Li₂RhAs in No. 216 by DFT-PBEsol => atomic volume 12.8 Å3/atom
Ba₃Al₆Ge₂O₁₆ in No. 1 by DFT-r2SCAN => atomic volume 15.6 Å3/atom